Computed values

Crystal	Space group	Case	Functional	Remark	Result
elementary step AlH(CH3)2* → Al(CH3)2* + H* on the Al/Ni-terminated NiAl(110) surface precovered by 2.4 acac nm⁻²	-	1.64 nm² cell, acac: acetylacetonate	rev-vdW-DF2	this method missed its lab check on clean surfaces' barriers	energy of the transition state relative to the gas-phase reactant -1.58 eV
monoclinic HfO2	P21/c	Pb incorporated on the Hf sublattice (Pb_Hf), charge -1, spin 1/2, about C1 symmetry, nucleus: O with 2 Hf at 1.99 to 2.08 Å and 1 Pb at 2.16 Å, 2.16 Å from the atom with the most spin	HSE06	this charge is never the stable one	principal ¹⁷O hyperfine value (smallest in size) -45.2 MHz; principal ¹⁷O hyperfine value (middle in size) -45.5 MHz; principal ¹⁷O hyperfine value (largest in size) -94.4 MHz; core-polarization part of the isotropic ¹⁷O hyperfine coupling 13.2 MHz
alpha-quartz SiO2	-	defect pair of a H interstitial and S incorporated on the O sublattice (H_i–S_O), total magnetization (μB): 0 for q = +1, 1 for q = 0, metastable minimum for q = 0	r2SCAN	one charge is never the lowest (negative U); such values missed their lab check	relaxation energy (charge +1, from the geometry of charge 0) 4.07 eV
amorphous In-Zn oxide (In:Zn = 1:2)	-	Zn atom (neighbours O at 1.83, 1.88 and 1.99 Å; nearest metal Zn at 2.88 Å; 2.19 Å from the defect) at an O vacancy (charge +2; the missing O was bonded to 2 In and 1 Zn; nearest metals In at 2.1 Å, Zn at 2.2 Å, In at 2.3 Å, Zn at 2.6 Å and Zn at 3.2 Å)	HSE06 on r²SCAN geometries	such values missed their lab check; a learned potential made the glass	quadrupole coupling C_Q of ⁶⁷Zn 51.3 MHz; field-gradient asymmetry η 0.69
adsorbate-free GaP(110)	-	etch step *Ga + *PH2 + HCl(g) → *Ga-Cl + PH3(g) (HCl turning PH2 into PH3; once the site has reacted with 2 HCl), lateral cell area of 1.25 nm²	RPBE//r²SCAN+rVV10	not checked against measurements; a better way to the gas may need less; a lower path may exist; the saddle may be that of another motion	overall barrier (largest rise from any state to a later one, desorption included) 0.84 eV
amorphous Si2N2O with 1.7 NH2, 3.4 OH and 3.4 NH per nm²	-	etch step (*N)(*O)2Si(NH2) + HF(g) → (*N)(*O)2SiF + NH3(g) (HF replacing NH2, with a neighbouring group of the surface as the proton's relay), at the Si that starts bonded to O at 1.63, O at 1.64, N at 1.71 and N at 1.72 Å, whose 1.71 Å bond breaks, 1.18 nm² cell	r²SCAN+rVV10	its edge-sharing tetrahedra may be unusually reactive; one patch of a glass that a learned potential made; one site of one small amorphous model; the surface is metastable, as it has a lower form	calculated gap of the thin slab with its surface states (after the step, with any gaseous product gone) 4.48 eV
otherwise H-passivated Ge(001)-2×1 surface	-	reaction NH3(g) → NH2* + H* (dissociative adsorption; NH2 goes to the Ge atom and H to the Sn atom) at the two atoms of one dimer (bare Ge and bare Sn), 2.56 nm² slab cell	rev-vdW-DF2//r²SCAN+rVV10	r2SCAN+rVV10 missed its lab check on barriers	activation barrier (from the adsorbed state) 1.62 eV; transition-state energy (relative to the separated reactants) 0.64 eV; reverse barrier 1.01 eV
single Co adatom on Mo(110) with 0.25 ML Ga substituted into the top layer	-	-	transition-state theory on RPBE with r²SCAN+rVV10's prefactor	not checked against measurements; the added element's arrangement is assumed; the prefactor is assumed, and may be tenfold off	rate per path of exchange with a surface atom (25 °C) 0.48 s⁻¹; rate per path of exchange with a surface atom (100 °C) 160 s⁻¹; rate per path of exchange with a surface atom (250 °C) 120000 s⁻¹; rate per path of exchange with a surface atom (400 °C) 4.8e+06 s⁻¹
amorphous In-Ga oxide (In:Ga = 1:5)	-	In atom (neighbours O at 2.05, 2.09, 2.13, 2.18, 2.30 and 2.36 Å; nearest metal Ga at 2.99 Å; 2.71 Å from the defect) at an O vacancy with one H 3.1 Å away (charge 0; as a hydroxyl; the missing O was bonded to 1 In and 2 Ga; the metals nearest to the vacant site are Ga at 1.5 Å, Ga at 1.5 Å, Ga at 3.0 Å, In at 3.0 Å and In at 3.4 Å)	r2SCAN	not checked against measurements; a learned potential made the glass; this method's Ga and In couplings were 30 to 70% too small in two measured radicals; the isotropic part lacks core polarization; this form is never the stable one in HSE06	isotropic ¹¹⁵In hyperfine coupling 50.2 MHz; principal ¹¹⁵In hyperfine value (smallest in size) 48.7 MHz; principal ¹¹⁵In hyperfine value (middle in size) 49.3 MHz; principal ¹¹⁵In hyperfine value (largest in size) 52.6 MHz
diamond (C)	-	Na interstitial (Na_i), q = -1, without phonon-carrier scattering	HSE06 (partly with r²SCAN force constants) + T-matrix and Boltzmann transport	the same calculation in r2SCAN missed its lab check on dopants that give free carriers; from a small supercell, whose images affect the defect strongly	threshold defect concentration (lowering the lattice thermal conductivity at 300 K by 10%) 1.1e+18 cm⁻³; threshold defect concentration (lowering the lattice thermal conductivity at 300 K by 50%) 1.5e+19 cm⁻³
vapor-phase ligand metathesis of SiHCl3 with SiH4 giving SiH2Cl2 and SiH3Cl	-	-	transition-state theory with Eckart tunneling on PW6B95-D3(BJ)//ωB97X-D3(BJ)	not checked against measurements	log10 of the rate constant in cm³ molecule⁻¹ s⁻¹ (100 °C, high-pressure limit) -38.0; log10 of the rate constant in cm³ molecule⁻¹ s⁻¹ (200 °C, high-pressure limit) -32.7; log10 of the rate constant in cm³ molecule⁻¹ s⁻¹ (300 °C, high-pressure limit) -29.1; log10 of the rate constant in cm³ molecule⁻¹ s⁻¹ (400 °C, high-pressure limit) -26.6
TiN (titanium nitride)	Fm-3m	Re in solid solution, element-rich limits at μ_i = μ_i(pure element) or where a vacancy formation energy reaches zero, other compounds neglected	optB86b-vdW on r²SCAN geometries	not checked against measurements	equilibrium activation energy of diffusion as an interstitial, from its most stable site (Ti-rich) 8.45 eV; equilibrium activation energy of diffusion as an interstitial, from its most stable site (N-rich) 10.96 eV